DFT results

Compound & Space group & Case & Functional & Result \\
\hline
LiPVO4F & P-1 & - & HISS & theoretical highest occupied to lowest unoccupied eigenvalue gap 4.604 eV; largest on-site spin moment 1.672 Bohr magnetons \\
In2Al2BAs5 & R3m & - & hybrid DFT (HSE06) & theoretical highest occupied to lowest unoccupied eigenvalue gap 0.121 eV \\
ordered Sn0.3125Ge0.25Si0.4375 & Pm & Al_Ge center (site 2 of 4), Al doping level: 25% & DFT (r2SCAN) & theoretical highest occupied to lowest unoccupied eigenvalue gap 0.000 eV \\
GeSi6 & I4_1/amd & Ga_Si center (site 1 of 3), Ga doping level: 8.33% & rMS-RPBEl & theoretical highest occupied to lowest unoccupied eigenvalue gap 0.000 eV \\
Sr2SnO4 & Pbam & neutral Sr interstitial, 28-atom cell & evGW@r2SCAN & theoretical highest occupied to lowest unoccupied eigenvalue gap 1.634 eV \\
Sc6GaN7 & I4/mmm & C_N center (site 1 of 4), C doping level: 14.3% & DSH & theoretical highest occupied to lowest unoccupied eigenvalue gap 0.000 eV \\
ordered In0.4Ga0.6As0.2Sb0.8 & Imm2 & V_In^0 center (next to 2 As and 2 Sb), simulation box of 30 atoms & hybrid DFT (HSE06) & theoretical highest occupied to lowest unoccupied eigenvalue gap 0.000 eV \\
BaGaAl & P4/nmm & - & DFT (PBEsol) & theoretical highest occupied to lowest unoccupied eigenvalue gap 0.000 eV \\